DFT results

Q: What does MACE-MPA-0 (machine-learned potential) give for SrYMg4Pt2 in Amm2, orthorhombic (-2% uniaxial strain along [100])?
A: The strain energy per atom is 1.427 meV atom⁻¹ and the σ_uniaxial (tensile > 0) is -0.992 GPa.

Q: What does HSE06+D3(BJ) give for C6H2B2Cl2O4 in P-1 (at 1 GPa)?
A: The theoretical electronic band gap is 4.36 eV.

Task: estimate the r2SCAN meta-GGA result for RhPt2AlGa in Cmmm, orthorhombic (-1.2% biaxial strain in the (100) plane).
Answer: DOS near EF (about ±0.2 eV) 0.236 states/eV per atom, strain energy per atom 3.874 meV atom⁻¹ and average in-plane normal stress (+ tensile, − compressive) -3.284 GPa

Task: estimate the MACE-MPA-0 (machine-learned potential) result for Ta3FePd in Cmme, orthorhombic (remark: without LO-TO splitting).
Answer: highest Γ-point phonon frequency 187 cm-1